{"compound": "trigonal LiBiMnF6", "space_group": "P-31c", "method": "r²SCAN+U", "largest spin moment within a sphere [μB]": 4.25}
{"compound": "tetragonal Pd3Ag", "space_group": "I4/mmm", "method": "r²SCAN", "unscreened plasma energy of free electrons [eV]": 4.86, "least unscreened plasma energy over polarisations [eV]": 4.23, "lowest plasmon [eV]": 7.36, "plasmonic quality −ε1/ε2 at 633 nm": 0.61, "sunlight absorbed by an opaque piece [%]": 31, "daylight through a 10 nm film [%]": 25}
{"compound": "Co2CrV3(PO4)6", "space_group": "P1", "method": "r²SCAN+U", "magnetic moment [μB/atom]": 0.4}
{"compound": "monoclinic Sr2GaNbO6", "space_group": "C2/m", "method": "r²SCAN", "nearest neighbours (Ga–O) [Å]": 1.98, "nearest neighbours (Nb–O) [Å]": 1.98, "nearest neighbours (Sr–O) [Å]": 2.59}
{"compound": "La2Ir4ZnGe3", "space_group": "P-4m2", "method": "r²SCAN", "reflectance (450 nm) [%]": 46, "reflectance (550 nm) [%]": 52, "reflectance (633 nm) [%]": 52, "reflectance (650 nm) [%]": 53}
{"compound": "monoclinic K3Tl3AgBr8", "space_group": "C2/m", "method": "r²SCAN+rVV10", "formation energy [eV/atom]": -1.2}
{"compound": "tetragonal Au3In", "space_group": "I4/mmm", "method": "r²SCAN", "formation energy [eV/atom]": -0.1}
{"compound": "orthorhombic ScPd2In3", "space_group": "Pmc21", "method": "r²SCAN", "electrons per atom (filled shells, In 5p)": 2.1, "band centre from the Fermi level (filled shells, In 5p) [eV]": -3.34}
{"compound": "monoclinic Tl2Pb3Br8", "space_group": "C2/m", "method": "r²SCAN+rVV10", "energy above hull [meV/atom]": 69, "cohesive energy [eV/atom]": 2.97, "density [g/cm³]": 5.51, "formation energy with spin-orbit coupling [eV/atom]": -0.884}
{"compound": "monoclinic C32H24N2O2", "space_group": "C2", "method": "r²SCAN+rVV10", "formation energy [eV/atom]": 0.0}
{"compound": "RbKPuCl6", "space_group": "P-31c", "method": "r²SCAN+rVV10", "effective density of valence states at 300 K [per cm³]": 3.9e+20, "distance to the next valence band of its spin [eV]": 0.00, "distance to the valence top of the other spin [eV]": 0.71}
{"compound": "trigonal CaAlIrO6", "space_group": "P-31c", "method": "r²SCAN", "bulk over shear modulus": 2.22, "longitudinal sound speed [km/s]": 5.84, "transverse sound speed [km/s]": 3.09, "mean sound speed [km/s]": 3.46, "Debye temperature [K]": 448, "minimum lattice thermal conductivity [W/(m K)]": 1.3}